Simulation summary

* W((CH3)3CN)2(CH3NCH2)(N(CH3)2) adsorbed on Si-terminated tetragonal WSi2(112): rev-vdW-DF2 nearest surface Si distance from adsorbate W 2.82 Å, nearest-neighbor distance from adsorbate W to surface W 2.99 Å, nearest surface Si distance from adsorbate C 1.97 Å, nearest surface Si distance from adsorbate N 1.75 Å, length of the longest W-N bond within the adsorbed species 2.31 Å, length of the longest C-N bond within the adsorbed species 1.50 Å
* monoclinic Hf₀.₅Zr₀.₅O₂, space group P21/c, with Sc on 3.12% and P on 3.12% of cation sites, stress-free, one quasi-random Hf15Zr15ScPO64 cell: r²SCAN+rVV10 effective coordination number (ECN) of P 4.0, average bond distance of P to its bonded neighbors 1.560 Å, effective coordination number (ECN) of O 3.2, average bond distance of O to its bonded neighbors 2.092 Å